Calculated properties

formula & symmetry & functional & PBEsol Reuss bulk modulus K$_{R}$ at 300 K [GPa] \\
\hline
Au$_{2}$HfAl & Fm$\bar{3}$m & PBEsol, Reuss's bound at 300 K & 151 \\
L12 LuAl$_{3}$ & - & PBEsol, Reuss's bound at 300 K & 82 \\
Au$_{2}$TiAl & Fm$\bar{3}$m & PBEsol, Reuss's bound at 300 K & 148 \\